Simulation summary

Compound  Symmetry  Functional  Remark  Result
TiOF  P4₁2₁2  r2SCAN+U  -  mean spins with what they induce (Ti) 1 μB
B20 FeGe  -  r²SCAN  With all its spins parallel, the crystal lies 16 meV per spin above this order in r2SCAN, which is far more than in the model. So its spins don't follow the model, and none of these values can be relied on  mean spins with what they induce (Fe) 2 μB